DFT results

Task: estimate the r2SCAN result for GaCsSiO4 (P6_3, no. 173).
Answer: shortest Si–O bond length 1.62 angstrom, shortest Ga–O bond length 1.82 angstrom and shortest Cs–O bond length 3.15 angstrom

Task: estimate the r2SCAN result for Sr2InAl7 (P-4m2).
Answer: average Bader volume of Sr 20.1 Å3, average Bader volume of In 30.2 Å3 and average Bader volume of Al 22.9 Å3

Task: estimate the r²SCAN+rVV10 result for ScLaSb (I4/mmm, no. 139).
Answer: Drude plasma frequency 2.25 eV, root-mean-square Fermi velocity 2.95 ×10⁵ m/s, ρλ 31.4 ×10⁻¹⁶ Ω m², lowest free-carrier plasma energy 1.53 eV, maximum plasma frequency 2.54 eV and resistivity × MFP along the best axis 24.9 ×10⁻¹⁶ Ω m²

Q: What does r²SCAN+rVV10 shifted to the HSE06 gap give for C18H28F6O6Zn (P-1, no. 2)?
A: The threshold energy for direct absorption of 1 per micrometer is 4.37 eV, the calculated blueshift of the absorption onset from the bandgap is 0.00 eV, the threshold energy for direct absorption of 10 per micrometer is 4.61 eV, the direct-transition absorption coefficient α(589 nm) is 0.00 per μm and the ideal solar cell efficiency for a 0.5 μm thick absorber with direct absorption only is 0.0 %.

Q: What does r2SCAN give for BiInTi (Ima2, no. 46)?
A: The formation energy from the elements is -0.11 eV per atom.

Q: What does r²SCAN+U give for FeCuAsO6 (C2/c, no. 15)?
A: The formation energy from the elements is -1.08 eV per atom.

Task: estimate the r2SCAN result for Ra2ZnPoO6 (Fm-3m).
Answer: formation energy from the elements -1.91 eV per atom

Q: What does r2SCAN give for Ag2ScY (P4/mmm, no. 123)?
A: The ε_1 at 633 nm is -3.7 and the ε_2 at 633 nm is 7.3.